compound, space group, case, method, remark, e²qQ/h of ⁴⁷Ti [MHz]
rutile TiO2, -, "tantalum on the titanium site, charge 0, spin 1/2, about C2v symmetry, nucleus: Ti with 6 O at 1.86 to 2.03 Å, 2.86 Å from the atom with the most spin, the higher in isotropic coupling's size of 2 such", PBEsol on HSE06 geometries, not checked against measurements; the defect's images may have set the spin's place, 22.0
HfO2, "Pca21, No. 29", "hydrogen at an interstitial site next to titanium on the hafnium site, charge -2, spin 1/2, about C1 symmetry, nucleus: Ti with 7 O at 2.08 to 2.47 Å, part of the defect and with the most spin", PBEsol on HSE06 geometries, not checked against measurements; the electron may be partly the host's own, 43.5